Sn replacing P (Sn_{P}) in zinc blende AlP (space group F-43m) (chemical potentials referenced to the elemental phases) was studied in rev-vdW-DF2 with HSE06 band edges (remark: not checked against measurements), where its formation energy with Fermi level in mid gap equals 3.32 eV and its most stable charge with Fermi level in mid gap equals 0.00 e.